Simulation summary

We ran PET-OMAD-S (machine-learned potential) on As(Te) in AgCu2SbTe4 [I-42m] (sublattice concentration 1/20) and found that its substitutional energy is 0.5 eV. We ran HSE on Ga(Al) (next to 9 Al and 3 Cr) in CrAl5 [C2/c] (sublattice concentration 1/30) (remark: doubtful: it includes the strain energy of another functional's geometry) and found that its substitutional energy is 0.3 eV. We ran GGA-PBEsol on In(Ge) (site 1 of 3) in RhGe4 [P3121] (sublattice concentration 1/24) and found that its substitutional energy is 0.3 eV. We ran r²SCAN on Pb(Si) in FeSi2 [P4/mmm] (sublattice concentration 1/16) and found that its substitutional energy is 3.1 eV. We ran GGA-PBEsol on Si(C) in TaMo3CN3 [P3m1] (sublattice concentration 1/4) and found that its substitutional energy is 2.9 eV. We ran HSE on Fe substituting for Ir in L12 TaIr3 [Pm-3m] (1 in 24) (remark: doubtful: it includes the strain energy of another functional's geometry) and found that its substitutional energy is 2.4 eV. We ran OFR2 on Ga substituting for Pt (site 2 of 3) in Pt3Al [P4/mbm] (1 in 24) (remark: doubtful: it includes the strain energy of another functional's geometry) and found that its substitutional energy is -0.7 eV. We ran r²SCAN on Sb(Te) in Y4GeBi2Te [P2/m] (sublattice concentration 1/4) and found that its substitutional energy is 0.8 eV. We ran GGA-PBEsol on Pb(In) in LaAuZn2In [I-4m2] (sublattice concentration 1/5) and found that its substitutional energy is 0.3 eV. When Sn(Sb) in a sheet of Bi2Sb2Ga2Te9 (sublattice concentration 1/4) is calculated with r²SCAN, the substitutional energy is 0.0 eV. We ran PET-OMAD-S (machine-learned potential) on As(Si) in V3C2Si [P63/mmc] (sublattice concentration 1/8) and found that its substitutional energy is 0.3 eV. When Mg(Rh) in Ti2Rh [I4/mmm] (sublattice concentration 1/9) is calculated with r2SCAN+SOC, the substitutional energy is 2.7 eV.